Simulation summary

With r2SCAN+rVV10 with HSE06 band edges, we obtain for I4/mmm barium peroxide (110)/P4₂/mnm titanium dioxide (110) a valence-band offset (BaO₂ minus TiO₂) of 1.74 eV and a conduction-band offset (BaO₂ minus TiO₂) of 2.23 eV.
With r2SCAN+rVV10, we obtain for I4̄2d silver indium selenide (110)/I4̄2d cadmium tin arsenide (110) (remark: not checked against measurements) a valence-band offset (AgInSe₂ minus CdSnAs₂) of -0.30 eV and a conduction-band offset (AgInSe₂ minus CdSnAs₂) of 0.04 eV.
With r2SCAN+rVV10 with dielectric-dependent hybrid r2SCAN band edges, we obtain for F-43m InP(100) on P-4m2 InGaP2(001) [zincblende (100)], fit 4 (remark: not checked against measurements) a valence-band offset (InP minus InGaP₂) of -0.03 eV and a conduction-band offset (InP minus InGaP₂) of -0.39 eV.
Calculations on C2/m magnesium molybdate (110)/F4̄3m indium phosphide (110) with r2SCAN+rVV10 with HSE06 band edges yield a valence-band offset (MgMoO₄ minus InP) of -2.73 eV and a conduction-band offset (MgMoO₄ minus InP) of 1.00 eV.
Calculations on R3̄m RbHoO₂ (0001)/I4₁/a niobium dioxide (100) with r2SCAN+rVV10 with HSE06 band edges (remark: 4f levels left out) yield a valence-band offset (RbHoO₂ minus NbO₂) of 0.35 eV and a conduction-band offset (RbHoO₂ minus NbO₂) of 3.90 eV.
Calculations on P-4m2 Si3Ge(112) [diamond structure (110)] on Pm-3m CsBr(110) with r2SCAN+rVV10 with HSE06 band edges yield a valence-band offset (Si₃Ge minus CsBr) of 3.22 eV and a conduction-band offset (Si₃Ge minus CsBr) of -1.52 eV.
Calculations on I4/mcm Ba₃TiS₅ (001)/Cmcm Sr₃Sn₂O₇ (100) with r2SCAN+rVV10 with HSE06 band edges yield a valence-band offset (Ba₃TiS₅ minus Sr₃Sn₂O₇) of 2.49 eV and a conduction-band offset (Ba₃TiS₅ minus Sr₃Sn₂O₇) of 0.56 eV.
With r2SCAN+rVV10 with HSE06 band edges, we obtain for I4̄3m tetracalcium trialuminate (100)/F4̄3m gallium nitride (100) a valence-band offset (Ca₄Al₆O₁₃ minus GaN) of -2.21 eV and a conduction-band offset (Ca₄Al₆O₁₃ minus GaN) of 0.38 eV.
With r2SCAN+rVV10, we obtain for P4mm BaTiO3(100) on Fd-3m Ge(100) (remark: this method missed its lab check) a valence-band offset (BaTiO₃ minus Ge) of -2.47 eV and a conduction-band offset (BaTiO₃ minus Ge) of -0.61 eV. Measurements on the interface of Ge with BaTiO3 find a conduction band offset of 0.1 eV (in size, approximate; epitaxial a-axis film on Ge with half-monolayer Sr template).
With r2SCAN+rVV10 with HSE06 band edges, we obtain for P2₁/c hafnium oxide (101̄)/P4₁2₁2 silica (100) a valence-band offset (HfO₂ minus SiO₂) of 0.20 eV and a conduction-band offset (HfO₂ minus SiO₂) of -1.69 eV.
Calculations on Fd3̄m carbon (100)/Ia3̄ holmium oxide (110) with r2SCAN+rVV10 with HSE06 band edges (remark: 4f levels left out) yield a valence-band offset (C minus Ho₂O₃) of 2.06 eV and a conduction-band offset (C minus Ho₂O₃) of 1.82 eV.
Calculations on P4̄m2 Ga₂AsP (100) [zincblende (110)]/F4̄3m zinc sulfide (110) with r2SCAN+rVV10 with dielectric-dependent hybrid r2SCAN band edges (remark: not checked against measurements) yield a valence-band offset (Ga₂AsP minus ZnS) of 1.68 eV and a conduction-band offset (Ga₂AsP minus ZnS) of -0.44 eV.
With r2SCAN+rVV10 with HSE06 band edges, we obtain for R3̄m Ba₂NF (0001)/P4/nmm lanthanum oxyfluoride (101) a valence-band offset (Ba₂NF minus LaOF) of 3.35 eV and a conduction-band offset (Ba₂NF minus LaOF) of -1.20 eV.
With r2SCAN+rVV10 with HSE06 band edges, we obtain for Pm3̄m Ca₃PN (110)/R3̄m RbTbSe₂ (101̄4) (remark: 4f levels left out) a valence-band offset (Ca₃PN minus RbTbSe₂) of 2.53 eV and a conduction-band offset (Ca₃PN minus RbTbSe₂) of 1.61 eV.
With r2SCAN+rVV10 with HSE06 band edges, we obtain for R3̄m cesium oxide (0001)/P1̄ In₄Sn₃O₁₂ (001) a valence-band offset (Cs₂O minus In₄Sn₃O₁₂) of 2.88 eV and a conduction-band offset (Cs₂O minus In₄Sn₃O₁₂) of 2.36 eV.
With r2SCAN+rVV10 with HSE06 band edges, we obtain for Cmcm Sr2Ta2O7(010) on C2/m As2Te3(001) a valence-band offset (Sr₂Ta₂O₇ minus As₂Te₃) of -2.04 eV and a conduction-band offset (Sr₂Ta₂O₇ minus As₂Te₃) of 1.65 eV.
With r2SCAN+rVV10 with HSE06 band edges, we obtain for P1̄ HZO (001) [baddeleyite (001)]/R3̄m barium hexafluorosilicate (101̄0) a valence-band offset (HfZrO₄ minus BaSiF₆) of 3.02 eV and a conduction-band offset (HfZrO₄ minus BaSiF₆) of -1.93 eV.
With hybrid DFT (HSE06), we obtain for I4̄2d copper aluminum ditelluride (110)/P4̄m2 AlInAs₂ (100) [zincblende (110)], lattice match 3 (remark: this method missed its lab check) a valence-band offset (CuAlTe₂ minus AlInAs₂) of 0.18 eV and a conduction-band offset (CuAlTe₂ minus AlInAs₂) of 0.88 eV.
Calculations on I4̄2d copper gallium diselenide (101)/I4̄2d copper indium diselenide (101) with hybrid DFT (HSE06) (remark: not checked against measurements) yield a valence-band offset (CuGaSe₂ minus CuInSe₂) of -0.08 eV and a conduction-band offset (CuGaSe₂ minus CuInSe₂) of 0.56 eV.
With r2SCAN+rVV10 with HSE06 band edges, we obtain for P2₁/m titanium trisulfide (001)/P3̄m1 ThCu₂P₂ (0001) a valence-band offset (TiS₃ minus ThCu₂P₂) of -0.72 eV and a conduction-band offset (TiS₃ minus ThCu₂P₂) of 0.02 eV.
With r2SCAN+rVV10 with HSE06 band edges, we obtain for P4̄m2 InGaP₂ (100) [zincblende (110)]/Cmcm aluminum titanate (010) a valence-band offset (InGaP₂ minus Al₂TiO₅) of 3.36 eV and a conduction-band offset (InGaP₂ minus Al₂TiO₅) of 0.42 eV.
With r2SCAN+rVV10 with HSE06 band edges, we obtain for Fm3̄m rubidium sulfide (111)/P3̄m1 neodymium oxyselenide (0001) (remark: 4f levels left out) a valence-band offset (Rb₂S minus Nd₂O₂Se) of 0.27 eV and a conduction-band offset (Rb₂S minus Nd₂O₂Se) of 0.25 eV.
With r2SCAN+rVV10 with dielectric-dependent hybrid r2SCAN band edges, we obtain for P4̄m2 Si₃Ge (112) [diamond structure (110)]/I4̄2d copper indium sulfide (110) (remark: not checked against measurements) a valence-band offset (Si₃Ge minus CuInS₂) of 0.62 eV and a conduction-band offset (Si₃Ge minus CuInS₂) of 0.26 eV.
With r2SCAN+rVV10 with HSE06 band edges, we obtain for F4̄3m cadmium telluride (110)/Ia3̄ lanthanum oxide (110) a valence-band offset (CdTe minus La₂O₃) of 0.89 eV and a conduction-band offset (CdTe minus La₂O₃) of -2.73 eV.
With r2SCAN+rVV10 with HSE06 band edges, we obtain for Pnma germanium monosulfide (100)/Cmcm BaPdS₂ (010) a valence-band offset (GeS minus BaPdS₂) of -0.17 eV and a conduction-band offset (GeS minus BaPdS₂) of 0.32 eV.
With r2SCAN+rVV10 with HSE06 band edges, we obtain for F4̄3m indium antimonide (110)/P4̄m2 InGaSb₂ (112) [zincblende (110)], lattice match 2 (remark: not checked against measurements) a valence-band offset (InSb minus InGaSb₂) of -0.07 eV and a conduction-band offset (InSb minus InGaSb₂) of -0.10 eV.
Calculations on P-4m2 AlGaAs2(100) [zincblende (110)] on C2/c ZrMo2O8(001) with r2SCAN+rVV10 with HSE06 band edges yield a valence-band offset (AlGaAs₂ minus ZrMo₂O₈) of 3.84 eV and a conduction-band offset (AlGaAs₂ minus ZrMo₂O₈) of 1.26 eV.
With r2SCAN+rVV10 with HSE06 band edges, we obtain for R3m indium monoselenide (0001)/F4̄3m aluminum arsenide (111)A a valence-band offset (InSe minus AlAs) of -1.11 eV and a conduction-band offset (InSe minus AlAs) of -1.96 eV.
With r2SCAN+rVV10 with HSE06 band edges, we obtain for P4/nmm praseodymium oxyiodide (001)/Pm3̄m lanthanum aluminate (110) (remark: 4f levels left out) a valence-band offset (PrOI minus LaAlO₃) of 0.60 eV and a conduction-band offset (PrOI minus LaAlO₃) of 0.06 eV.
With r2SCAN+rVV10 with HSE06 band edges, we obtain for Pca21 CoAsS(010) on I-4 Cu2ZnSnS4(100) a valence-band offset (CoAsS minus Cu₂ZnSnS₄) of -0.14 eV and a conduction-band offset (CoAsS minus Cu₂ZnSnS₄) of 0.32 eV.
With r2SCAN+rVV10 with HSE06 band edges, we obtain for R3̄m RbHoS₂ (101̄4)/F4̄3m HfPdSn (110) (remark: 4f levels left out) a valence-band offset (RbHoS₂ minus HfPdSn) of -2.33 eV and a conduction-band offset (RbHoS₂ minus HfPdSn) of 0.25 eV.
With r2SCAN+rVV10 with dielectric-dependent hybrid r2SCAN band edges, we obtain for P-4m2 AlInP2(112) [zincblende (110)] on I-42d ZnGeAs2(110), fit 2 (remark: not checked against measurements) a valence-band offset (AlInP₂ minus ZnGeAs₂) of -0.80 eV and a conduction-band offset (AlInP₂ minus ZnGeAs₂) of 0.59 eV.